Calculated properties

Formula; Space group; Functional; Formation energy per atom [eV per atom]
Cs2LuScSe4; #166; HSE; -1.83